Cl substituting for Te in Hf5Te4 [I4/m] (1 in 12) was studied in hybrid DFT (HSE06), where its density of states N(E) averaged over approximately E_F ± 0.4 eV equals 0.403 states/eV per atom.

Within SG4, Li₂SrSe₂(112̄0) surface [P3̄m1, #164] (12.9 Å thin film) is found to have an E_vac − E_CBM of 1.88 eV.

Ba₂PtGa(112̄0) surface [R3m, #160] (4.5 Å thin film) was studied in DFT (r2SCAN), where its surface energy γ equals 0.46 J m⁻².

Within r2SCAN+rVV10, a neutral zinc vacancy (site 1 of 3) in Cd₄Zn₃Se₂Te₅ [R3m, #160] (42-site supercell) is found to have a calculated HOMO-LUMO gap of 0.000 eV.

LaAg₃In₂ [P6₃/mmc, #194] was studied in DFT-PBEsol (remark: without LO-TO splitting), where its ω_max(Γ) equals 137 cm-1.

Within DFT (r2SCAN), CaLaZnIn(110) surface [F4̄3m, #216] (5.3 Å thin film) is found to have a density of states N(E) averaged over approximately E_F ± 0.2 eV of 0.533 states/eV per atom.

Within PET-MAD-S 1.6 (machine-learned potential), Y₄N₂Te₃ [C2/m, #12] is found to have an atomic volume of 26.3 Å³ per atom.

Within DFT-PBEsol, rhenium(VI) oxide(101̄0) surface [P6/mmm, #191] (9.3 Å thin film) is found to have a workfunction of 6.47 eV. Experimentally, ReO3 (Pm-3m) has a work function of 6.75 eV (polycrystalline thin film).

Within hybrid DFT (HSE06), a neutral antimony-on-phosphorus antisite in Li₂Ba₂PSb [P6̄m2, #187] (24-site supercell) is found to have a calculated max. energy gap near E_F of 1.253 eV and a calculated HOMO-LUMO gap of 1.253 eV.

Within hybrid DFT (HSE06), a neutral hafnium vacancy (next to 3 P) in Hf₄Bi₂AsP [P3̄m1, #164] (32-site supercell) is found to have a density of states N(E) averaged over approximately E_F ± 0.4 eV of 0.362 states/eV per atom.

FeNi₃B₂ [C2, #5] was studied in DFT-PBEsol, where its density of states N(E) averaged over approximately E_F ± 0.4 eV equals 0.708 states/eV per atom, its spin polarization near E_F equals -24.45 % and its largest on-site spin moment equals 1.845 μB.

Within DFT (LDA), a neutral indium vacancy (site 5 of 7) in In₇N₆As [P1, #1] (28-site supercell) is found to have a density of states N(E) averaged over approximately E_F ± 0.4 eV of 0.257 states/eV per atom.

MgZrN₂ [R3̄m, #166] was studied in PET-OMat-S (machine-learned potential), where its G_H equals 119.8 GPa, its VRH-averaged elastic modulus E equals 292.2 GPa, its VRH Poisson's ratio equals 0.219, its longitudinal sound speed in the polycrystalline material equals 8.060 km/s, its S-wave velocity of the polycrystalline material equals 4.834 km/s and its Debye temperature derived from elastic moduli equals 702.9 K.

Within hybrid DFT (HSE06), RhAuCuZn(110) surface [F4̄3m, #216] (10.6 Å thin film) is found to have a density of states N(E) averaged over approximately E_F ± 0.2 eV of 0.209 states/eV per atom.

Within r2SCAN+rVV10, PbN₃Br [Pnma, #62] is found to have an atomic volume of 18.4 Å³ per atom.

MgTl₂SiSe₄(100) surface [I4̄2m, #121] (11.9 Å thin film) was studied in DFT-PBEsol, where its E_vac − E_CBM equals 4.91 eV.

Nb substituting for Ca in cubic CaSiO3 perovskite [Pm-3m] (1 in 8) was studied in r2SCAN+D3(BJ), where its calculated max. energy gap near E_F equals 3.268 eV.

A chlorine substitutional on fluorine (site 1 of 3) in BaBOF₃ [P2₁/c, #14] (1 in every 24 substituted) was studied in hybrid DFT (HSE06), where its calculated max. energy gap near E_F equals 8.398 eV and its calculated HOMO-LUMO gap equals 8.398 eV.

Within MACE-MPA-0 (machine-learned potential), Y3Ag3Si2Ge [P-62m] is found to have an enthalpy of formation of -0.62 eV per atom.

Bi₃SbSe₂Te₄ [Pm, #6] was studied in PET-OMAD-S+D3(BJ) (machine-learned potential), where its atomic volume equals 29.4 Å³ per atom.

ZnSnSi2O7 [C2/c] was studied in evGW@r2SCAN, where its calculated max. energy gap near E_F equals 6.369 eV and its calculated HOMO-LUMO gap equals 6.369 eV.

Bi₃SbS₂Se₄ [Pm, #6] was studied in r2SCAN+D3(BJ), where its calculated E_gap equals 0.79 eV.

A neutral fluorine interstitial in CsLaPbF₆ [P3, #143] (27-site supercell) was studied in optB88-vdW, where its total spin moment m_s of the cell equals 1 μB and its largest on-site spin moment equals 0.301 μB.

HfAsP(100) surface [P4/nmm, #129] (3.6 Å thin film) was studied in DFT-PBEsol, where its surface energy γ equals 1.10 J m⁻².